{"compound": "Bi4PbTe7", "space_group": "P-3m1, No. 164", "system": "p-type transport", "method": "r2SCAN + SOC", "remark": "The undoped crystal's own electrons and holes change the coefficient by 10 μV/K or more up to 10¹⁹ per cm³ at 300 K, up to 10²⁰ at 600 K and up to 10²⁰ at 900 K, and the second set's often at heavier doping and lower temperature too. Those values hang on the gap, and on giving electrons and holes the same relaxation time. r2SCAN usually makes a gap too narrow. HSE06 gives these bands a gap of 0.07 eV", "Seebeck coefficient at 600 K (doping 1e+18 per cm³) [μV/K]": 29}
{"compound": "zirconium diarsenide", "space_group": "Pnma, No. 62", "system": "conduction-band electrons", "method": "r2SCAN + SOC", "remark": "The undoped crystal's own electrons and holes change the coefficient by 10 μV/K or more up to 10²¹ per cm³ at 300 K, up to 10²¹ at 600 K and up to 10²¹ at 900 K, and the second set's often at heavier doping and lower temperature too. Those values hang on the overlap, and on giving electrons and holes the same relaxation time. r2SCAN can close a real gap. HSE06 gives these bands no gap", "Seebeck coefficient at 600 K (doping 1e+19 per cm³) [μV/K]": -14, "Seebeck coefficient at 600 K (doping 1e+20 per cm³) [μV/K]": -17}